Calculated properties

Cu in bcc W at the Σ = 3 symmetric tilt boundary, GB plane (111), rotation axis [1-10], most energetically favourable interstice, solute density of one atom per 0.70 nm² by r²SCAN (remark: this method missed its lab check) => impurity segregation energy with respect to the substitutional position in bulk W (negative = attractive) -1.49 eV